Calculated properties

HSE06+SOC run on orthorhombic Sc₂Te₃ in Fddd, #70, hole transport finished: S at carrier concentration 1e+18 cm⁻³ and T = 900 K = 13 μV K⁻¹, S at carrier concentration 1e+19 cm⁻³ and T = 900 K = 99 μV K⁻¹, S at carrier concentration 1e+20 cm⁻³ and T = 900 K = 138 μV K⁻¹
DFT-r2SCAN run on monoclinic InB₅O₈(OH)₂ in C2, #5, temp. 300 K finished: lattice contribution to the thermal conductivity = 15 W/(m K), κ_lat without phonon-isotope scattering = 16 W/(m K), κL at 100 nm grain size = 8.5 W/(m K), thermal diffusivity of the lattice = 6.4 mm²/s, constant-volume heat capacity = 2.43 MJ/(m³ K), Cv-weighted anharmonic phonon linewidth as % of frequency = 1.0
DFT-r2SCAN run on hexagonal La₃MgAlS₇ in P6₃, #173 finished: maximum polar-mode LO frequency ωLO = 492 cm⁻¹
DFT-r2SCAN run on orthorhombic Sc₅TeSe₄ in Immm, #71 (remark: has imaginary modes; without LO-TO splitting) finished: ω_max(Γ) = 285 cm⁻¹
r²SCAN+U and HSE06 run on fredrikssonite (Mg₂MnO₂(BO₃)) finished: static dielectric constant ε0 = 9
DFT-r2SCAN run on tetragonal Hf₂Pd₂AlSb in I4̄2d, #122, Al 2p core electrons, reference: aluminium, in space group 225 finished: EB measured from E_VBM = 71.71 eV, XPS binding energy shift = -0.99 eV, core-level shift in the initial-state approximation = -1.37 eV, relaxation contribution to the binding energy shift = 0.38 eV
r²SCAN+SOC run on rock-salt BaS in Fm-3m, electrons finished: maximum S²σ/τ at 300 K = 11 ×10¹⁰ W/(m K² s), maximum S²σ/τ at 600 K = 29 ×10¹⁰ W/(m K² s), maximum S²σ/τ at 900 K = 54 ×10¹⁰ W/(m K² s)
r²SCAN+rVV10 run on zincblende AlSb, temp. 300 K finished: median MFP of heat-carrying phonons = 320 nm, median velocity of the phonons responsible for heat conduction = 2.5 km/s, median phonon lifetime (heat-carrying modes) = 110 ps
DFT-r2SCAN run on hexagonal Ba₃(BO₃)As in P6₃/mmc, #194 finished: ⟨ε_static⟩ = 14.2, mean polar optical phonon energy = 32 meV, ⟨ħω_ph⟩ = 39 meV
DFT-r2SCAN run on γ-P₃N₅ in Imm2, #44 (remark: signs depend on the cell's orientation) finished: SHG coefficient d33 = -5.66 pm/V, SHG coefficient d32 = -3.60 pm/V, SHG coefficient d31 = 1.91 pm/V
r²SCAN+rVV10 and r²SCAN run on tetragonal Ba₄BiSbO in I4mm, #107 (remark: signs depend on the cell's orientation) finished: d15 = 7.3 pC/N, d31 = -3.3 pC/N, d33 = 13.4 pC/N
DFT-r2SCAN run on tetragonal Li₂TiF₆ in P4₂/mnm, #136 finished: high-frequency dielectric constant = 2.37, lattice contribution to the static dielectric constant = 6.07, real part of the refractive index = 1.54, Δn = 0.022, reflectance R (hν < Eg) = 0.045, electronic polarizability = 7.12 Å³ per formula unit
r²SCAN+SOC run on rhombohedral MgGa₂SnO₆ in R3, #146, hole transport finished: maximum S²σ/τ at 300 K = 25 ×10¹⁰ W/(m K² s), maximum S²σ/τ at 600 K = 40 ×10¹⁰ W/(m K² s), maximum S²σ/τ at 900 K = 42 ×10¹⁰ W/(m K² s)
HSE06+SOC run on cubic GeTe, hole transport finished: maximum S²σ/τ at 300 K = 56 ×10¹⁰ W/(m K² s), maximum S²σ/τ at 600 K = 160 ×10¹⁰ W/(m K² s), maximum S²σ/τ at 900 K = 270 ×10¹⁰ W/(m K² s)
PBEsol+SOC run on tetragonal PdPt₂Zn₃ in P4/mmm, #123 finished: resistivity ρa at T = 300 K = 4.4 μΩ-cm, c-axis resistivity at 300 K = 3.1 μΩ-cm
DFT-r2SCAN run on MgHgS2 in P-4m2 (remark: signs depend on the cell's orientation) finished: piezo constant e15 = -0.48 C/m2, piezo constant e31 = -0.41 C/m2